Simulation summary

Formula; Symmetry; Case; Method; Result
O12Ru2Sr4TaW; #2; -; r2SCAN; "calculated density 7.37 g/cm3; cohesive energy 6.11 eV atom⁻¹; density of states at the Fermi energy 0.259 per eV per atom"
BaSnO3; P63/mmc; ion: Cu, by: interstitial, directions: 1; r2SCAN (on a learned potential's structures, which DFT didn't relax again where its forces were small, with any size correction from that potential's own relaxations); interstitial Cu migration barrier along the lowest-energy path 3.33 eV
α-AsLiO6U; -; -; HSE06; theoretical bandgap energy 4.56 eV
CaN16O24UZr22; #6; -; r2SCANh; calculated density 5.21 g/cm3
F2La5O4Se2; #166; -; r2SCAN; formation energy per atom -3.55 eV atom⁻¹
Zn2SiO4 (zinc silicate); #122; (110) face; r2SCAN+rVV10; specific surface energy 1.29 J/m2
Co2MnAl; Fm-3m; (210) surface; r2SCAN; specific surface energy 2.40 J/m2
O16RbSbTe3Zn4; #10; -; r2SCAN; V/N 13.5 Å³/atom
Sr3Ru3O13; P-1; -; r2SCAN; "calculated density 4.73 g/cm3; decomposition energy (negative if stable) 28 meV per atom; cohesive energy 4.91 eV atom⁻¹; density of states at the Fermi energy 0.28 per eV per atom"
CsIn14Ni12Rb; #10; -; r2SCAN+rVV10; "modulus of elasticity in shear 33 GPa; Young modulus 81 GPa"
O8SiSn6; #186; -; HSE06; "theoretical Eg^dir 2.58 eV; calculated density 5.21 g/cm3; decomposition energy (negative if stable) 49 meV per atom"
Be27PoS26; F-43m; -; r2SCAN; formation energy per atom -1.16 eV atom⁻¹
Rh4AgIn5; P4/m; (210) surface; r2SCAN+rVV10; specific surface energy 1.34 J/m2
orthorhombic lithium thioindate; -; -; r2SCAN+rVV10; magnetic moment per atom 0.00 μB/atom
rocksalt magnesium oxide; -; -; r2SCAN's harmonic phonons; "fixed-lattice zero-point renormalisation (ZPR) of the bandgap using r2SCAN phonons -562 meV; band gap renormalization at 300 K (fixed lattice, r2SCAN phonons) -619 meV"
Hf2NiRuSb2; #122; -; HSE06; "theoretical Eg^dir 1.10 eV; bandgap calculated with spin–orbit coupling (SOC) 0.77 eV"
O6Ti3Y; #2; -; r2SCAN; V/N 12.2 Å³/atom
Ge2ScTe2; #166; -; PBEsol; bulk modulus B0 35 GPa
B5Ca14N15Na; #83; neutral V_N center; r2SCAN; ΔM_tot per vacancy -0.89 Bohr magnetons
Ca2NiAlO5; Ima2; -; r2SCAN; V/N 11.5 Å³/atom
Ge4InKS4Se6; #82; -; r2SCAN+rVV10; "calculated density 3.19 g/cm3; decomposition energy (negative if stable) 40 meV per atom; cohesive energy 3.51 eV atom⁻¹"
Cu3N12Zr8; #166; -; PBEsol; "calculated density 5.81 g/cm3; decomposition energy (negative if stable) 140 meV per atom; density of states at the Fermi energy 0.62 per eV per atom"
Ge8Ni8O48SeTe7; #149; -; r2SCAN+U; V/N 10.5 Å³/atom
CsWMoO6F; P1; -; r2SCAN+rVV10; "calculated density 5.55 g/cm3; decomposition energy (negative if stable) -2 meV per atom; cohesive energy 5.74 eV atom⁻¹"